Within HSE06+D3, N₂H₈ThW₆S₂₀Br₈Cl₆ (No. 2) is found to have an average volume per atom of 21.1 Å³ per atom.

NaPd₆Au (No. 225) was studied in r2SCAN meta-GGA, where its average volume per atom equals 15.5 Å³ per atom.